Task: estimate the DFT (PBE) result for a (100)-oriented NiCuBaAs2 surface (I-4m2, tetragonal) (film thickness 6.3 Å).
Answer: work function 3.58 eV

Q: What does DFT (LDA) give for a nanosheet of GaIn2SeS3 (P3m1, trigonal) (1 layer thick) (remark: doubtful)?
A: The work function is 4.69 eV.

Q: What does DFT (PBEsol) give for the (110) surface of PtCdPb (F-43m) (11.5 Å film)?
A: The work function is 4.33 eV.

Task: estimate the PBE+D3(BJ) result for a nanosheet of Hf2P3I3 (Pm, monoclinic) (3-layer) (remark: doubtful).
Answer: work function 4.15 eV

Q: What does DFT (r2SCAN) give for a (10-10)-oriented V2N3 surface (P-3m1, trigonal) (film thickness 4.8 Å)?
A: The work function is 3.89 eV.

Q: What does DFT (PBE) give for a (110) slab of NbP (niobium monophosphide) (I41md, tetragonal) (film thickness 7.1 Å)?
A: The work function is 3.95 eV.

Task: estimate the DFT (PBE) result for a (11-20)-oriented FeNi surface (R-3m, rhombohedral) (film thickness 6.2 Å).
Answer: work function 3.80 eV

Q: What does DFT (r2SCAN) give for the (110) surface of B2 ScRh (Pm-3m) (11.3 Å film)?
A: The work function is 3.99 eV.

Task: estimate the DFT (PBEsol) result for a (10-10)-oriented Sn2CuAu surface (P-3m1, trigonal) (film thickness 11.0 Å).
Answer: work function 4.40 eV

Task: estimate the DFT (PBEsol) result for the (110) surface of WCu (P4/mmm) (14.9 Å film).
Answer: work function 4.49 eV

Q: What does r²SCAN+rVV10 give for a (11-20)-oriented hexagonal molybdenum monophosphide surface (film thickness 9.6 Å)?
A: The work function is 4.66 eV.

Q: What does r²SCAN+rVV10 give for a (11-20)-oriented WZrN2 surface (P-6m2, hexagonal) (film thickness 7.3 Å)?
A: The work function is 2.82 eV.

Task: estimate the DFT (LDA) result for a (110)-oriented CdHgScNa surface (P4mm, tetragonal) (film thickness 9.8 Å).
Answer: work function 3.63 eV

Task: estimate the DFT (PBEsol) result for a (10-10)-oriented hexagonal Laves phase Os2Y surface (film thickness 9.1 Å).
Answer: work function 3.22 eV

Q: What does DFT (PBEsol) give for a nanosheet of C (carbon) (remark: doubtful)?
A: The work function is 4.31 eV.

Task: estimate the rVV10 result for a nanosheet of TiOCl (titanium(III) oxide chloride) (Pmmn, orthorhombic) (1 layer thick).
Answer: work function 5.29 eV